{"compound": "Li2YInS4", "space_group": "P2/m, #10", "method": "r2SCAN", "electric field gradient Vzz at Y [×10²¹ V/m²]": 1.67, "EFG asymmetry parameter η at the Y site": 0.06, "electric field gradient Vzz at In [×10²¹ V/m²]": 1.97, "EFG asymmetry parameter η at the In site": 0.79, "magnitude of the In quadrupole coupling constant [MHz]": 36.7, "frequency of the uppermost In NQR line [MHz]": 5.80}
{"compound": "Y6CuAl5", "space_group": "Cmmm", "method": "r2SCAN", "shear modulus G [GPa]": 34.5, "E [GPa]": 88.4, "lateral contraction ratio ν": 0.28, "density [g/cm3]": 4.38, "modulus of hydrostatic compression [GPa]": 67.2, "universal elastic anisotropy (AU)": 4.4}